Compound & Symmetry & System & measured & Method & Remark & Result \\
\hline
ordered W₀.₈Mo₀.₂N & P6̄m2 & neutral V_W (site 1 of 2), 40 atoms/cell & - & PBE & - & average DOS within approximately ±0.4 eV of the Fermi level 0.404 states/eV per atom \\
ordered W₀.₆Mo₀.₄Si₂ & Fmmm & (010) facet, 7.8-Å-thick slab & - & PBEsol & - & surface formation energy 2.68 J m-2 \\
Hg5STe4 & R3m & Cl substituting for Te (site 3 of 4), 25% Cl & - & PBEsol & - & average DOS within approximately ±0.4 eV of the Fermi level 0.206 states/eV per atom \\
ordered Cd₀.₂₅Hg₀.₂₅Zn₀.₅S & P3m1 & (112̄0) facet, 9.8-Å-thick slab & - & PBE & doubtful: it includes the strain energy of another functional's geometry & surface formation energy 0.29 J m-2 \\
ordered Mg₀.₂₅Cd₀.₅Zn₀.₂₅O & P3m1 & - & - & PBEsol & - & a-axis lattice constant 3.389 Å; unit-cell edge length c 11.17 Å \\
ordered Ga₀.₅Al₀.₅P & P3m1 & neutral V_Al (site 1 of 3), 36-atom host supercell, chemical potentials taken from the elemental phases & - & PET-OMat-S (machine-learned potential) & - & formation energy 4.76 eV \\
Ag₄CuAl₅ & P6̄m2 & - & - & PBEsol & - & a-axis lattice constant 2.902 Å; unit-cell edge length c 21.52 Å \\
Sn4S7Se & P3m1 & Cl substituting for S (site 7 of 7), 1 in 21 & - & LDA & doubtful: it includes the strain energy of another functional's geometry & substitution energy E_sub -0.29 eV \\
TaC & I4/mmm & N substituting for C, under -2% of biaxial strain in the (001) plane, 1 in 16 & - & LDA & doubtful: the k-mesh, or the interpolation on it, may be too coarse & average DOS within approximately ±0.4 eV of the Fermi level 0.294 states/eV per atom \\
orthorhombic LuCrO₃ & - & - & ordered moment 2.51 μB (for Cr, 4.2 K) & PBEsol & not the ground state & largest single-site spin moment (m_max) 2.312 μB \\
PdPTe & Cm & (010) facet, 3.6-Å-thick slab & - & PBEsol & doubtful: it includes the strain energy of another functional's geometry & surface formation energy 0.55 J m-2 \\
ordered Cd₀.₂Zn₀.₈S₀.₂Se₀.₈ & Imm2 & (100) facet, 4.1-Å-thick slab & - & PBE+D3 & - & ionization energy 5.98 eV \\
shandite-type Co3Pb2S2 & R-3m & Al substituting for Pb (8-fold site), 25% Al & - & LDA & - & average DOS within approximately ±0.4 eV of the Fermi level 0.715 states/eV per atom; net spin magnetic moment per cell 0.000 μB; largest single-site spin moment (m_max) 0.000 μB; degree of spin polarisation around EF 3.05 % \\
B2 HfRu & - & (110) facet, 6.9-Å-thick slab & - & PBE & - & average DOS within approximately ±0.2 eV of the Fermi level 0.672 states/eV per atom \\
PdNi & P6̄m2 & (112̄0) facet, 4.1-Å-thick slab & - & PBE & - & magnetic moment per atom 0.58 μ_B/atom \\
ZrTa2Si6 & C222 & - & - & MACE-MPA-0 (machine-learned potential) & - & G_VRH 128.2 GPa; Young's modulus (Voigt–Reuss–Hill average) 319.3 GPa; Poisson's ratio (Voigt–Reuss–Hill average) 0.245; longitudinal sound speed in the polycrystalline material 7.051 km/s; polycrystalline shear wave velocity 4.096 km/s; Debye temperature from elastic wave velocities 548.5 K \\
Cu₈O₃S & P4̄2m & neutral V_Cu (next to 2 O), 24 atoms/cell & - & PBEsol & - & computed widest DOS gap near the Fermi level EF 0.821 eV; computed HOMO-LUMO energy gap ΔEHL 0.000 eV \\
NbSe2 & P63/mmc & sheet, 2 layers & - & LDA & - & average DOS within approximately ±0.2 eV of the Fermi level 0.907 states/eV per atom \\
AlGa3P4 & P-43m & neutral Al-on-P antisite, 32-atom cell & - & PBEsol & doubtful: the moment doesn't fit the electron count, so bands are partly filled on this k-mesh & net spin magnetic moment per cell 0.887 μB; largest single-site spin moment (m_max) 0.072 μB \\
L10 PtPd & P4/mmm & Pb substituting for Pt, under -0.5% of biaxial strain in the (001) plane, 12.5% Pb & - & PBEsol & doubtful & average DOS within approximately ±0.4 eV of the Fermi level 1.264 states/eV per atom \\
Pb3C2Ge & P3m1 & (11-20) surface, 8.0 Å film & - & vdW-DF & doubtful: it includes the strain energy of another functional's geometry & surface formation energy 0.49 J m-2 \\
ordered Ge₀.₃Si₀.₇ & R3m & - & Ge0.3Si0.7 (alloy, amorphous): optical gap 1.5 eV (film, hydrogenated amorphous alloy) & GFN1-xTB (tight binding) & - & computed widest DOS gap near the Fermi level EF 0.373 eV; computed HOMO-LUMO energy gap ΔEHL 0.373 eV \\
AgCuS & Pnma & - & - & r2SCAN & - & a-axis lattice constant 8.147 Å; length of lattice vector b 3.985 Å; unit-cell edge length c 6.565 Å \\
AgCuBr₂ & R3m & (112̄0) facet, 8.4-Å-thick slab & - & HSEsol & - & computed energy band gap 2.40 eV \\
NaAlSi & Cmme & neutral V_Na, referenced to the elemental phases, 24 atoms per supercell, biaxial ε∥ = -1% in (110) & - & PBE & - & formation energy 0.98 eV \\
MgMnGe & P4/nmm & (001) surface, 6.4 Å film & - & PBE & - & work function 3.05 eV \\
rhombohedral GeSe & R3m & - & GeSe (Pnma): formation enthalpy -50.3 kJ/mol, or -0.26066 eV/atom (298.15 K) & MACE-MPA-0 (machine-learned potential) & - & ΔEf -0.22 eV per atom \\
half-Heusler TiPtSn & F4̄3m & neutral V_Pt, 24 atoms/cell & - & HSE06 & - & computed widest DOS gap near the Fermi level EF 0.787 eV; computed HOMO-LUMO energy gap ΔEHL 0.787 eV \\
AlSb & F-43m & neutral Al vacancy, 32-atom cell, Sb-rich & - & PET-OMat-S (machine-learned potential) & - & formation energy 2.28 eV \\
ordered Ge₀.₅Si₂.₅N₄ & I4̄ & neutral Ge_Si (site 2 of 2), 28-atom host supercell, chemical potentials taken from the elemental phases & - & PBE & doubtful: it includes the strain energy of another functional's geometry & formation energy 2.32 eV \\
RuSeTe & Pmn21 & (100) surface, 7.9 Å film & - & RPBE & doubtful: it includes the strain energy of another functional's geometry & surface formation energy 0.94 J m-2 \\
GeSiO4 & C2/m & (100) surface, 8.7 Å film & - & r2SCAN & - & surface formation energy 1.93 J m-2 \\